the isolated neutral Mn–Mo diatomic system (lowest electronic state found, classical scattering by the repulsive part of the potential, by centre-of-mass energy) was studied in scalar-relativistic r2SCAN (remark: not checked against measurements), where its momentum-transfer cross section (at 100 eV) equals 3.51 Å², its momentum-transfer cross section (at 300 eV) equals 2.31 Å², its momentum-transfer cross section (at 1000 eV) equals 1.35 Å² and its momentum-transfer cross section (at 3000 eV) equals 0.704 Å².
The reaction O-H* + HfCp2Cl2 → O-Hf(C5H5)Cl2* + CpH (HfCp2Cl2 = dichlorobis(cyclopentadienyl)hafnium) on β-Si3N4(0001) with 6.0 OH and 6.0 NH per nm² (1.50 nm² cell, gas at 10 Pa) was studied in transition-state theory on optB88-vdW//r2SCAN+rVV10 (remark: r2SCAN+rVV10 missed its lab check on sticking probabilities; the slab has a lower form; with estimated vibrations), where its log10 of the rate constant of the reaction from the adsorbed state in s⁻¹ (250 °C) equals -1.7.
Within r2SCAN+rVV10 on rescaled PBEsol geometries, Ru (20-21) (space group P63/mmc, hexagonal) (unreconstructed, terrace ending in a close pair of planes, vicinal to (10-10), lowest-energy edge termination in PBEsol, whose least coordinated atom is Ru with 8 neighbours) (remark: not checked against measurements) is found to have a surface energy of 3.6 J/m².
Within optB88-vdW//rev-vdW-DF2, EtCp adsorbed on Rh(111) (remark: the same calculation in rev-vdW-DF2 missed its lab check) is found to have a formation energy (against CH4(g) and H2(g)) of 4.65 eV.